Simulation summary

| Compound | Space group | Case | Method | Remark | Result | experiment |
|---|---|---|---|---|---|---|
| Bi2O2S | Fmmm | neutral Bi vacancy, 25-atom cell | optB88-vdW | doubtful: the moment doesn't fit the electron count, so bands are partly filled on this k-mesh | calculated largest E_g near the Fermi energy 1.492 eV; calculated energy gap between occupied and unoccupied states 0.000 eV | - |
| WMo₃S₆Se₂ | Cm | - | r2SCAN+D3(BJ) | - | a-axis lattice constant 25.69 Å; cell length b 3.201 Å; c 5.542 Å | - |
| (110)-oriented ZrTiGe₂Si₂ surface | F222 | 11.0 Å film | r2SCAN meta-GGA | - | vacuum work function 3.92 eV | - |
| Pt₂CuAl₆ | P3̄m1 | neutral copper vacancy defect, 36-atom cell | LAK | doubtful | average DOS within approximately ±0.4 eV of the Fermi level 0.315 states/eV per atom | - |
| ordered AuAl₁.₂₅Ga₀.₇₅ | P4̄3m | - | DFT (PBE) | - | a-axis lattice constant 6.088 Å | - |
| rock-salt NbC | Fm-3m | - | DFT (PBEsol) | - | formation energy -0.64 eV/atom | formation enthalpy -140.6 kJ/mol (face-centred cubic) |
| ZrCrRu2 | P4/mmm | (110) surface, 8.9 Å film | DFT (PBE) | - | surface energy per unit area 1.96 J/m2 | - |
| ordered Si₀.₅Sn₀.₅ | R3̄m | aluminum at the tin position, 7.14% Al | DFT-LDA | - | average DOS within approximately ±0.4 eV of the Fermi level 0.232 states/eV per atom | - |